Computed values

We ran r²SCAN+rVV10 on KAg2Br4 (C2/c) and found that its net moment is 0.00 μB/atom.